DFT results

formula	system	method	remark	result
Be-doped monoclinic Hf<sub>0.5</sub>Zr<sub>0.5</sub>O<sub>2</sub> (P21/c) with Be on 6.25% of cation sites and charge-compensating vacancies on 3.12% of O sites	fully relaxed Hf<sub>15</sub>Zr<sub>15</sub>Be<sub>2</sub>O<sub>62</sub> supercell, one special quasi-random structure	r2SCAN+rVV10	-	average Bader charge of Be 1.76 e; average Bader charge of Hf 2.72 e; average Bader charge of Zr 2.68 e; average Bader charge of O -1.36 e
polar Pca2₁ phase of ZrO<sub>2</sub> with 3.12 cat.% Be and compensating vacancies on 1.56% of O sites	(111) layer biaxially strained by 0%, one Zr<sub>31</sub>BeO<sub>63</sub> quasirandom cell, no configurational averaging	r2SCAN+rVV10	-	average Bader charge of Be 1.76 e; average Bader charge of Zr 2.69 e; average Bader charge of O -1.35 e
t-ZrO<sub>2</sub>:Be (P42/nmc) with 9.38% Be on the cation sublattice and 4.69% charge-compensating V_O on the O sublattice	fully relaxed Zr<sub>29</sub>Be<sub>3</sub>O<sub>61</sub> supercell, one special quasi-random structure	r2SCAN+rVV10	the tetragonal cell is distorted, and is tetragonal only on average	average Bader charge of Be 1.76 e; average Bader charge of Zr 2.69 e; average Bader charge of O -1.36 e
polar orthorhombic (Pca21) ZrO2 with Be on 6.25% of the cation sites and compensating vacancies on 3.12% of the O sites	stress-free, one quasi-random Zr30Be2O62 cell	r2SCAN+rVV10	-	average Bader charge of Be 1.75 e; average Bader charge of Zr 2.68 e; average Bader charge of O -1.36 e